Calculated properties

Within DFT (PBEsol), a (010)-oriented film of Bi₇La₃ (≈13 Å thick, Bi → Sn substitution at the outermost Bi sites) is found to have an average nearest-neighbour interatomic distance of 3.331 Å, a thickness between the outermost atoms of 9.953 Å and a minimum distance d_min from a substitution site to any atom in the rest of the slab of 3.423 Å.